Computed values

Formula	Symmetry	Case	Functional	Remark	Result
Fe2LiF6	No. 102	-	r2SCAN+U	-	F2 release energy 6.10 eV per molecule; relative mass loss Δm/m0 for the first F2 release step 8.2 %
ZnAgF5	No. 15	-	r2SCAN	-	F2 release energy 1.38 eV per molecule; relative mass loss Δm/m0 for the first F2 release step 3.5 %
KAuF6	R-3	-	r2SCAN	-	F2 release energy 1.79 eV per molecule; relative mass loss Δm/m0 for the first F2 release step 10.9 %
BiCaF7	No. 4	-	r2SCAN	-	F2 release energy 1.48 eV per molecule; relative mass loss Δm/m0 for the first F2 release step 9.9 %
CoK2F6	No. 225	-	r2SCAN+U	-	F2 release energy 2.02 eV per molecule; relative mass loss Δm/m0 for the first F2 release step 7.6 %
Pd2GdNaF8	No. 97	-	r2SCAN	-	F2 release energy 4.23 eV per molecule; relative mass loss Δm/m0 for the first F2 release step 13.9 %
TiAgF6	No. 2	-	r2SCAN	-	F2 release energy 2.83 eV per molecule; relative mass loss Δm/m0 for the first F2 release step 7.0 %
AgK2F6	No. 139	-	r2SCAN+rVV10	-	F2 release energy 1.37 eV per molecule; relative mass loss Δm/m0 for the first F2 release step 6.3 %
KVF6 (potassium hexafluorovanadate(V))	No. 148	-	r2SCAN+U	-	F2 release energy 3.93 eV per molecule; relative mass loss Δm/m0 for the first F2 release step 9.3 %
PdGeF6	No. 148	-	r2SCAN+rVV10	-	F2 release energy 4.95 eV per molecule; relative mass loss Δm/m0 for the first F2 release step 13.0 %
Li2RhF6 (lithium hexafluororhodate(IV))	No. 136	-	r2SCAN	-	F2 release energy 3.45 eV per molecule; relative mass loss Δm/m0 for the first F2 release step 8.2 %
PbGeF6	No. 166	-	r2SCAN	-	F2 release energy 6.90 eV per molecule; relative mass loss Δm/m0 for the first F2 release step 19.3 %
TiPdF8	No. 5	-	r2SCAN	-	F2 release energy 1.92 eV per molecule; relative mass loss Δm/m0 for the first F2 release step 6.2 %
TaCuF8	No. 12	-	r2SCAN	-	F2 release energy 1.45 eV per molecule; relative mass loss Δm/m0 for the first F2 release step 2.4 %
AgRbF4	No. 140	-	r2SCAN	-	F2 release energy 2.38 eV per molecule; relative mass loss Δm/m0 for the first F2 release step 7.1 %
PbAsF9	No. 15	-	r2SCAN	-	F2 release energy 1.57 eV per molecule; relative mass loss Δm/m0 for the first F2 release step 8.4 %
Li2PbF6 (lithium hexafluoroplumbate(IV))	No. 162	-	r2SCAN	-	F2 release energy 3.36 eV per molecule; relative mass loss Δm/m0 for the first F2 release step 8.9 %
CuKF4	No. 140	-	r2SCAN	-	F2 release energy 1.65 eV per molecule; relative mass loss Δm/m0 for the first F2 release step 3.2 %
VKCsF7	No. 11	-	r2SCAN+U	the crystal is unstable	F2 release energy 2.06 eV per molecule
AgF3 (silver(III) fluoride)	No. 178	-	r2SCAN	-	F2 release energy 1.06 eV per molecule; relative mass loss Δm/m0 for the first F2 release step 3.8 %
PbSnF8	Cmmm	-	r2SCAN	-	F2 release energy 1.67 eV per molecule; relative mass loss Δm/m0 for the first F2 release step 4.0 %
PdZnF6	No. 148	-	r2SCAN	-	F2 release energy 3.02 eV per molecule; relative mass loss Δm/m0 for the first F2 release step 6.6 %
PdRb2F6	No. 186	-	r2SCAN	-	F2 release energy 4.43 eV per molecule; relative mass loss Δm/m0 for the first F2 release step 9.7 %
NaVF6	R-3	-	r2SCAN+U	-	F2 release energy 3.91 eV per molecule; relative mass loss Δm/m0 for the first F2 release step 10.1 %
PdGeF8	No. 15	species: F2	PBE	-	F2 release energy 1.78 eV per molecule; relative mass loss Δm/m0 for the first F2 release step 5.7 %
hexagonal potassium hexafluorochromate(IV)	-	-	r2SCAN+rVV10	the crystal is unstable	F2 release energy 4.33 eV per molecule
AuCaF5	No. 2	-	r2SCAN	-	F2 release energy 3.30 eV per molecule; relative mass loss Δm/m0 for the first F2 release step 17.2 %
SnPdF8	No. 5	-	r2SCAN	-	F2 release energy 1.76 eV per molecule; relative mass loss Δm/m0 for the first F2 release step 5.0 %
Ag3F8	No. 14	-	r2SCAN	the crystal is unstable	F2 release energy 0.03 eV per molecule
BePdF6	P1	-	r2SCAN	-	F2 release energy 1.76 eV per molecule; relative mass loss Δm/m0 for the first F2 release step 8.3 %